First-principles data

Calculations on MgAuGa (P-62m) with PBEsol yield a total magnetic moment per atom of 0.00 μ_B/atom.

Calculations on Ti6PbSb (Pm-3) with r²SCAN yield a total magnetic moment per atom of 0.74 μ_B/atom.

With PBEsol, we obtain for pyrite-type PtBi2 a total magnetic moment per atom of 0.00 μ_B/atom.

Calculations on LaIrC (P4/mmm) with r2SCAN+rVV10 yield a total magnetic moment per atom of 0.00 μ_B/atom.

Calculations on La3GaO (Pm-3m) with PBEsol yield a total magnetic moment per atom of 0.00 μ_B/atom.

Calculations on (NO2)NO2Cl2F4 (Pm) with r2SCAN+D4 yield a total magnetic moment per atom of 0.00 μ_B/atom.

Calculations on Zr2BN (Cmcm) with r²SCAN yield a total magnetic moment per atom of 0.00 μ_B/atom.

With r²SCAN, we obtain for Lu5Ge3 (P63/mcm) a total magnetic moment per atom of 0.00 μ_B/atom.

With r2SCAN+D3, we obtain for Mg2OsH6 (Fm-3m) a total magnetic moment per atom of 0.00 μ_B/atom.

Calculations on CuSiSe2Cl (Pmn21) with r2SCAN+D4 yield a total magnetic moment per atom of 0.00 μ_B/atom.

With r2SCAN+rVV10, we obtain for NaSn4(PO4)3 (R3c) a total magnetic moment per atom of 0.00 μ_B/atom.

Calculations on Tl3WO3F3 (R3) with r²SCAN yield a total magnetic moment per atom of 0.00 μ_B/atom.

Calculations on Sn(SO4)Cl2 (P4/n) with r2SCAN+rVV10 yield a total magnetic moment per atom of 0.00 μ_B/atom.

With HSE06, we obtain for Rb2Pb2O3 (R32) a total magnetic moment per atom of 0.00 μ_B/atom.

With r2SCAN+rVV10, we obtain for Mg2Al2PbC2 (P-3m1) a total magnetic moment per atom of 0.00 μ_B/atom.

Calculations on La17Sc15O48 (P-1) with r²SCAN yield a total magnetic moment per atom of 0.00 μ_B/atom.

Calculations on KCaPd2H4 (P4/mmm) with r²SCAN yield a total magnetic moment per atom of 0.00 μ_B/atom.

With r²SCAN, we obtain for Nb3PTe3 (P63/m) a total magnetic moment per atom of 0.00 μ_B/atom.

With r2SCAN+rVV10, we obtain for ordered Sn0.5Ge0.5F2 (P21) a total magnetic moment per atom of 0.00 μ_B/atom.

Calculations on Dy2NiAs2 (P63/mmc) with r²SCAN (remark: 4f moments left out) yield a total magnetic moment per atom of 0.00 μ_B/atom.

With r2SCAN+rVV10, we obtain for HfSnTe4 (Cmc21) a total magnetic moment per atom of 0.00 μ_B/atom.

With r²SCAN, we obtain for LiMgH3 (R3) a total magnetic moment per atom of 0.00 μ_B/atom.

With PBEsol, we obtain for Ca3Dy3(BO3)5 (P63mc) (remark: 4f moments left out) a total magnetic moment per atom of 0.00 μ_B/atom.

With r²SCAN, we obtain for GeWN2S (P3m1) a total magnetic moment per atom of 0.00 μ_B/atom.